Ga2Al3AsSb4 (R3m), (11-20) surface, 8.6 Å film | PBEsol | avg. NN distance rNN 2.589 Å | geometric slab thickness excluding atomic radii 7.240 Å | shortest interatomic contact 2.430 Å